Simulation summary

Crystal & Symmetry & System & Method & Unit cell dimension a [angstrom] & Unit-cell parameter c [angstrom] & Mass density [g/cm^3] & ⟨dNN⟩ [angstrom] & Shortest F nearest-neighbour distance [angstrom] & First-shell F bond distance (max.) [angstrom] \\
\hline
AgPbSeF & P4/nmm & -1% biaxial strain in the (001) plane & HSE06 hybrid DFT & 4.105 & 9.616 & 8.466 & 2.663 & 2.550 & 2.550 \\